Calculated properties

| Formula | Space group | Case | Theory | Remark | Result |
|---|---|---|---|---|---|
| In-Ga-Zn oxide (amorphous, 1:2:1 metal atomic ratio) | - | O atom (bonded to 1 In, 1 Ga and 2 Zn; 2.87 Å from the defect) at interstitial H (charge -1; as a hydroxyl; nearest metals In at 2.5 Å, Zn at 2.6 Å, In at 2.7 Å, In at 2.7 Å and Zn at 2.8 Å) | LAK on r²SCAN geometries | such values missed their lab check; a learned potential made the glass; it may ionize in a larger cell; metals trap two of the electrons, and in HSE06 such forms are almost never as stable as charge +1; includes a lasting rearrangement of the glass | NQCC C_Q for ¹⁷O 3.48 MHz |
| H interstitial in 3:1:2 (In:Hf:Zn) amorphous In-Hf-Zn oxide | - | sample #3 (145 atoms), Fermi level at the CBM, relative to ½H<sub>2</sub> | HSE06 (relaxed in HSE06) | a learned potential made the glass; not checked against measurements; includes a lasting rearrangement of the glass | formation energy at the energetically preferred site for a hydroxyl beside a pair of trapped electrons, net charge -1 -0.26 eV |
| Pt<sub>2</sub>Si | I4/mmm, No. 139 | fully relaxed (010)[100] shear deformation | r²SCAN | not checked against measurements; the crystal gives way abruptly | γ<sub>eng</sub> at τ<sub>peak</sub> 3.9 % |
| Cl(ads) on Mo<sub>3</sub>Si(110) (Si termination, F precoverage 17.7 nm⁻²) | - | supercell area of 1.35 nm² | rev-vdW-DF2 | this method missed its lab check on clean surfaces; the surface itself rearranges; the layer rearranges into a higher form than its reference, and a lower one may exist | chemisorption or physisorption energy (negative if bound) -2.27 eV; ΔΔE_ads vs. clean surface (positive = weaker binding) 1.08 eV |
| beta-Si<sub>3</sub>N<sub>4</sub> | P6<sub>3</sub>/m, No. 176 | interstitial Rh, roughly C_3h geometry, net charge -2, spin-1/2 state | PBEsol on HSE06 geometries | this charge is never the stable one | total nitrogen spin population 0.49 electrons; total rhodium spin population 0.29 electrons; total silicon spin population 0.22 electrons |
| HfO<sub>2</sub>(001) (monoclinic phase, bare surface) | - | etch step PF3(g) → F (on 2 Hf) + PF2 (on 1 Hf and 1 O), with the surface's Hf-O parted (PF3 breaking its P-F bond), 1.06 nm² supercell | ωB97M-V//r²SCAN+rVV10 | not checked against measurements; the surface is metastable, as it has a lower form | pre-reaction adsorption energy, negative for a bound state -0.84 eV; ΔE from the separated reactants to the product -3.27 eV |
| AlSc | Pm-3m, No. 221 | substitutional Ni on the Al site, element-rich limits at μ<sub>i</sub> = μ<sub>i</sub>(pure element) or where a vacancy formation energy reaches zero, other compounds neglected | PBEsol on r²SCAN geometries | not checked against measurements | solution energy of Ni under Sc-rich conditions, relative to bulk Ni -0.62 eV; solution energy of Ni under Al-rich conditions, relative to bulk Ni 0.31 eV |
| NH/TiN(111) (1 ML, bulk-continuation N sites) | - | Ta atom (in C8H24N4Ta; bonded to 4 N, and to N of the surface) of the adsorbed product of the step N-H* + Ta(NMe2)5 → N-Ta(NMe2)4* + HNMe2, coverage 1.08 × 10¹⁴ cm⁻² | r²SCAN+rVV10 | an idealized termination; the product may have lower forms | shortest Ta-N bond distance 2.03 Å; largest bond length d(Ta–N) 2.14 Å; Ta–N(surf) bond length 1.96 Å; vertical distance above the highest heavy atom of the adsorbate-free surface 2.2 Å |
| CH<sub>2</sub>CH<sub>2</sub>OH on Rh(111) in the presence of preadsorbed EtCp (1.9 ligands/nm²) | - | supercell area of 1.57 nm² | optB88-vdW//rev-vdW-DF2 | the same calculation in rev-vdW-DF2 missed its lab check on clean surfaces | ΔE<sub>f</sub> (vs. CH<sub>4</sub>(g), H<sub>2</sub>O(g), H<sub>2</sub>(g)) 1.47 eV |
| reaction of Al(C<sub>2</sub>H<sub>5</sub>)<sub>3</sub>(g) with 12 Ti(CH<sub>3</sub>)Cl<sub>3</sub>(g) to give Ti<sub>3</sub>Al(s), 9 TiCl<sub>4</sub>(g), 9 C<sub>2</sub>H<sub>2</sub>(g) and 33/2 H<sub>2</sub>(g) | - | - | CCSD(T) with measured sublimation enthalpies and rev-vdW-DF2's formation energy of the solid | - | Δ<sub>r</sub>H(298 K) 23.58 eV |
| loss of Cl⁻ from SeCl(NiPr<sub>2</sub>) on gas-phase electron attachment to leave neutral Se(NiPr<sub>2</sub>) | - | - | r²SCAN-D4//ωB97X-D3(BJ) | not checked against measurements | thermochemical threshold at 0 K -1.04 eV |
| amorphous In-Ga oxide (In:Ga = 2:1) | - | In atom (bonded to 5 O; 2.72 Å from the defect) at an O vacancy (charge 0; the missing O was bonded to 4 In; nearest metals In at 1.8 Å, In at 2.1 Å, In at 2.3 Å, In at 2.7 Å and Ga at 3.7 Å) | r²SCAN | such values missed their lab check, which had only other elements; a learned potential made the glass | ¹¹⁵In quadrupole coupling C_Q (eQV_zz/h) -385 MHz; quadrupolar asymmetry 0.39 |
| In-substituted polar orthorhombic ZrO<sub>2</sub> with In on 6.25% of cation sites and 1.56% of the O sites vacant to compensate it | - | (111) film biaxially strained by 0%, one Zr<sub>30</sub>In<sub>2</sub>O<sub>63</sub> SQS, P reversal in 32 f.u., lowest path found, path unconstrained | r²SCAN | not checked against measurements | energy barrier for polarization reversal 28.9 meV per formula unit |
| In-Ga-Zn oxide (amorphous, 1:3:6 metal atomic ratio) | - | In atom (bonded to 5 O; 3.99 Å from the defect) at an O vacancy (charge 0; the missing O was bonded to 1 In, 1 Ga and 2 Zn; nearest metals In at 1.6 Å, Ga at 1.9 Å, Zn at 2.1 Å, Zn at 2.1 Å and Zn at 3.5 Å) | HSE06 on r²SCAN geometries | such values missed their lab check, which had only other elements; a learned potential made the glass | ¹¹⁵In quadrupole coupling C_Q (eQV_zz/h) 171 MHz |
| SiH<sub>2</sub>F<sub>2</sub> on Si/Ti-terminated Ti<sub>5</sub>Si<sub>3</sub>(0001) | - | - | rev-vdW-DF2 | the program warned about an electronic state | d<sub>min</sub>(F–Ti), adsorbate F to surface Ti 2.15 Å; d<sub>min</sub>(Si–Ti), adsorbate Si to surface Ti 2.54 Å; d<sub>min</sub>(H–Ti), adsorbate H to surface Ti 1.85 Å; longest fluorine-silicon bond length in the adsorbate 1.73 Å; length of the Si–H bond in the adsorbed state 1.64 Å |
| zinc-blende BP | - | substitutional Er on the B site | DD-RSH-CAM | - | shortest Er–P separation, defect charge +1 2.43 Å; displacement of Er from the lattice site in charge state +1 0.82 Å; shortest Er–P separation, defect charge 0 2.47 Å; displacement of Er from the lattice site in charge state 0 0.82 Å |
| Si segregant at the O-terminated Rh(111)/SiO<sub>2</sub>(0001) coincidence interface (SiO<sub>2</sub> as α-quartz) | - | substituting for Rh 1.4 Å from the interface plane, towards the SiO2, one solute atom per 0.81 nm², matched at 13:4 surface cells, rotated by 13.9°, SiO2 strained by -1.5% and -1.5% | r²SCAN | not checked against measurements; an idealized interface, with no sites tried inside the SiO2; may depend strongly on the coverage | energy change on moving the solute from a substitutional site in bulk Rh to the segregation site -2.99 eV |
| C on Si's site near the interface of SiO2 on the polar faces of 4H-SiC (model 3) | - | 4.1 Å into the amorphous SiO2 from interface 1, the Si face, (0001), of 4H-SiC against SiO2, at a site bonded to 4 O, Fermi level at the VBM of 4H-SiC, against graphite and Si | HSE06 | one site in one model; includes a wider rearrangement of the stack; not checked against measurements | formation energy of the 0 charge state 5.53 eV |
| MgZn3Se4 | P-43m | Ta on Mg's site, an ordered alloy | DD-RSH-CAM | - | shortest Ta–Se separation, defect charge +3 2.42 Å; displacement of Ta from the lattice site in charge state +3 0.02 Å; shortest Ta–Se separation, defect charge +2 2.47 Å; displacement of Ta from the lattice site in charge state +2 0.01 Å; shortest Ta–Se separation, defect charge +1 2.53 Å; displacement of Ta from the lattice site in charge state +1 0.01 Å |
| ceria (CeO<sub>2</sub>) | Fm-3m, No. 225 | substitutional Pt on the Ce site | DD-RSH-CAM | a further charge may be stable | maximum stable charge state, q<sub>max</sub> 6 e; lowest charge state that is stable -2 e |
| In-Ga-Zn oxide (amorphous, 2:1:2 metal atomic ratio) | - | O atom (bonded to 2 In, 1 Ga and 1 Zn; 3.18 Å from the defect) at interstitial H (charge -1; as H on metal; nearest metals Zn at 1.7 Å, Ga at 2.0 Å, Zn at 2.0 Å, Ga at 3.1 Å and Zn at 3.2 Å) | LAK on r²SCAN geometries | such values missed their lab check; a learned potential made the glass; usually not the lowest form at this charge | NQCC C_Q for ¹⁷O 3.44 MHz |
| clean (-111)-oriented monoclinic ZrO<sub>2</sub> surface | - | surface Zr atom (bonded to 6 O, and to O of the adsorbate; 1.4 Å below the adsorbate-free surface's top heavy atom; one of 3 alike) beside intact adsorbed dicobalt hexacarbonyl tert-butylacetylene, coverage 0.75 × 10¹⁴ cm⁻² | PBEsol ΔSCF on r²SCAN+rVV10 geometries | its lab check passed, but had no case like this; its calibration, in a metal, may not carry over; at best metastable, as a reacted form is lower; less sure, as electrons probably drifted into a level that the hole pulls down; less sure for a transition metal in a compound | Zr 3d5/2 BE (vs. E<sub>vac</sub> of the adsorbate-free surface, one-point calibration to experiment) 186.47 eV |
| low-cristobalite SiO<sub>2</sub>(101) (single-silanol coverage: 4.9 nm⁻²) | - | band of the O-H stretch of OH bonded to Zr (the 3rd highest in wavenumber of 3 such; one mode per cell) at the reacting site before the step Zr-O-H* + Hf(NMe2)4 → Zr-O-Hf(NMe2)3* + HNMe2 (earlier: ZrCl4 binds at O-H and loses Cl as HCl, then H2O replaces the grafted group's Cl with OH, releasing HCl (three times)), 1.6 nm² surface cell | PBEsol | - | mean length of the bonds involved in the stretch 0.973 Å |
| reaction AlH3(N(CH3)3)* → AlH3* + N(CH3)3* on Al/Ir-terminated IrAl(110) precovered with 15.6 Ir per nm² | - | supercell area of 1.02 nm² | optB88-vdW//rev-vdW-DF2 | the same calculation in rev-vdW-DF2 missed its lab check on clean surfaces' barriers; no saddle, and the path may rise further | barrier along the proposed path, relative to the gas-phase reactant -2.00 eV |
| B–N bond rupture of B(NH<sub>2</sub>)<sub>2</sub>–NHB(NH<sub>2</sub>)<sub>2</sub>, a boron nitride cluster model, by acid hydrolysis with water-solvated H<sub>3</sub>O⁺ | - | 3 additional explicit H₂O, etchant at 1 mol L⁻¹, associative reaction path | PBE0-D3(BJ)/SMD//B3LYP-D4 | this method missed its lab check | ΔG of the reactant complex vs. separated reactants (25 °C) -13.6 kJ/mol; activation free energy from the separated reactants to the first transition state (B–O bond formation) at 25 °C 20.6 kJ/mol; relative free energy ΔG of the adduct IM1 at 25 °C (separated reactants taken as zero) 4.7 kJ/mol; free energy of the hydrogen-transfer transition state TS2 with respect to the isolated reactants at 25 °C 4.3 kJ/mol; free energy of intermediate 2 (an adduct) with respect to the isolated reactants at 25 °C -31.8 kJ/mol; free energy of the H-transfer transition state TS3 relative to the isolated reactants at 25 °C -32.1 kJ/mol |
| In-Ga-Zn oxide (amorphous, 5:1:6 metal atomic ratio) | - | O atom (bonded to 2 In and 2 Zn; 1.91 Å from the defect) at interstitial H (charge -1; as a hydroxyl; nearest metals Zn at 2.4 Å, In at 2.4 Å, Zn at 2.4 Å, In at 2.5 Å and Zn at 2.9 Å) | HSE06 on r²SCAN geometries | such values missed their lab check; a learned potential made the glass; the structure isn't a minimum in HSE06; it may ionize in a larger cell; metals trap two of the electrons, and in HSE06 such forms are almost never as stable as charge +1 | NQCC C_Q for ¹⁷O 4.25 MHz |
| wurtzite GaN | - | substitutional In on the Ga site adjacent to substitutional O on the N site, charge state +1 | r²SCAN | - | avg. Bader charge (3 Ga sites, 2.5 Å from defect center) 1.65 e; avg. Bader charge (3 N sites, 2.6 Å from defect center) -1.59 e; N Bader charge (one atom, 3.0 Å from the defect center) -1.61 e; avg. Bader charge (4 N sites, 3.3 Å from defect center) -1.61 e; avg. Bader charge (2 N sites, 3.8 Å from defect center) -1.61 e; avg. Bader charge (2 N sites, 4.0 Å from defect center) -1.61 e |
| bare Mo(110) | - | ordered monolayer of the sulfonic acid C10H5F17O3S (R-SO3H → RSO3* + ½ H2, R = 1H,1H,2H,2H-perfluorodecyl) | BEEF-vdW on rev-vdW-DF2 geometries | this kind of calculation missed its lab check | molecular areal density of lowest energy per molecule (candidates 2.38, 2.86 and 3.58) 3.58 molecules/nm² |
| a-In<sub>2</sub>O<sub>3</sub> | - | 12 O atoms (those within 4 Å of the defect) at an O vacancy (charge 0; the missing O was bonded to 3 In; nearest metals In at 1.9 Å, In at 2.0 Å, In at 2.3 Å, In at 2.5 Å and In at 3.4 Å) | r²SCAN | not checked against measurements; a learned potential made the glass; it may ionize in a larger cell; includes a lasting rearrangement of the glass | site-averaged initial-state O 1s CLBE shift relative to the same sites without the defect 0.24 eV |
| otherwise H-passivated (110) surface of Si | - | loss peak (mostly the Si-H stretch of SiH bonded to three Si) in the infrared difference spectrum (after less before, reacting groups only, field normal to the surface, 20 cm-1 line width) of the step SiH3CH3(g) → SiH3* + CH3* (at two bonded surface atoms (bare Si and bare Si)), 1.3 nm² surface cell | r²SCAN+rVV10 | the product may have lower forms | band position (harmonic approximation) 2157 cm-1 |
| reaction Ni(dmap)2* → Ni(CH3N(CH3)CHCH(CH3)O)(dmap)* + H* on Ni/Si-terminated NiSi(111) precovered with 1.3 dmap per nm² | - | 1.54 nm² cell, dmap: 1-dimethylamino-2-propoxide | rev-vdW-DF2 | this method missed its lab check on clean surfaces' barriers; further bonds break past the saddle | energy barrier for the surface reaction from the adsorbed initial state 1.66 eV; saddle-point energy with respect to the gaseous reactant -2.62 eV |
| Al,P-codoped polar orthorhombic Hf<sub>0.5</sub>Zr<sub>0.5</sub>O<sub>2</sub> (Pca2₁) with 3.12% Al and 3.12% P on the cation sites | - | stress-free, one Hf<sub>15</sub>Zr<sub>15</sub>AlPO<sub>64</sub> SQS, homogeneous ferroelectric reversal, oxygen shifting across the cation planes via the Pbcm phase | r²SCAN+rVV10 | not checked against measurements | energy barrier for polarization reversal 157.8 meV per formula unit; energy difference between the reversed and initial states at fixed dopant positions -13.5 meV per formula unit; ferroelectric polarization P<sub>s</sub> along c, half of the total reversal 2P_s 76.4 μC cm⁻² |